Si6CGe5 [Cm], Al substituting for Si (site 3 of 6), 1 in 18
functional: LDA
substitution energy: 0.3 eV

MgCdGa4O8 [F-43m]
functional: MACE-MPA-0+D3(BJ) (machine-learned potential)
volume: 11 Å³ per atom

NiCuAl [I4mm], (100) surface, 7.3 Å film
functional: GGA-PBEsol
mean distance to the nearest neighbour: 2.426 Å
distance between the film's outermost nuclei: 5.980 Å
shortest distance between two atoms: 2.398 Å

C14 Laves phase TiFe₂ [P6₃/mmc, hexagonal], manganese at the titanium position, Mn doping level: 8.33%
functional: RPBE
remark: doubtful
density of states within about 0.4 eV of the Fermi level: 1.081 states/eV per atom
spin polarisation near the Fermi level: -5.39 %
net spin moment of the cell: 33.14 μB
largest spin moment on one atom: 3.198 μB

triclinic H₅As₂PO₁₀ [P1̄, triclinic]
functional: r²SCAN+D3(BJ)
volume: 9 Å³ per atom

columbium, (110)-oriented slab, ~12 Å thick, outermost Nb replaced by V
functional: GGA-PBE
mean distance to the nearest neighbour: 2.645 Å
height between the outermost atoms: 8.731 Å
distance from a replaced site to the nearest atom of the rest of the film: 2.590 Å

triclinic Re₃Se₄Cl [P1̄, triclinic], 2D form, 1 ML
functional: PBE+D3(BJ)
ionization energy: 6.3 eV

monoclinic HfSn₂Se₆ (hafnium tin selenide) [C2/m, monoclinic], 2D form, 2 ML
functional: PBE+D3(BJ)
cleavage energy: 0.4 J/m²

cubic K₂TaBiO₆ (potassium tantalum bismuth oxide) [Fm3̄m, cubic]
functional: GGA-PBE
remark: doubtful: the gap is so narrow that the bands may be inverted
hole mass (harmonic mean over directions): 1.472 m_e

zincblende aluminium arsenide(110) surface [F4̄3m, cubic], film thickness 22.3 Å
functional: HSE06@PBE
theoretical band gap: 1.6 eV
experiment: bulk AlAs (F-43m): band gap = 2.16 eV (approximate)

orthorhombic Cu2GeSe3 [Imm2], (010) surface, 17.8 Å film
functional: GGA-PBE
work function: 4.8 eV

Pt5NiGe3Si [Amm2]
functional: LDA
density of states within about 0.4 eV of the Fermi level: 0.400 states/eV per atom